RuSe₂(100) (Pa3̄)/BaZrO₃(100) (Pm3̄m) stack by r2SCAN+rVV10 => work of separation 0.714 J/m², shortest distance across 2.92 Å, interface dipole -0.246 eV
NdCuS₂(011) (P2₁/c) covered by Pt(100) (Fm3̄m) by r2SCAN+rVV10 with HSE06 band edges (remark: this method failed a lab check: a barrier's change between two metals on one substrate; 4f levels left out) => electron barrier 1.14 eV, hole barrier 0.927 eV